DFT results

Task: estimate the HSEsol result for the (0 1 0) As2 N1 Ni2 Sr2 surface (space group C2/m) (5.9 Å thick layer).
Answer: density of states within about 0.2 eV of the Fermi level 0.407 states/eV per atom

Task: estimate the DFT (LDA) result for the (1 0 0) Al2 Ni3 surface (space group Fdd2) (4.2 Å thick layer).
Answer: work function 4.8 eV

Q: What does BEEF-vdW give for neutral lithium at an interstitial site (Liᵢ) in O6 Ru1 Te1 Tl1 (space group P312) (27-atom supercell, elemental reference states) (remark: doubtful: it includes the strain energy of another functional's geometry)?
A: The defect formation energy is -2.6 eV.

Q: What does HISS give for Y4GaAsS2 (space group P2/m)?
A: The density of states within about 0.4 eV of the Fermi level is 0.195 states/eV per atom.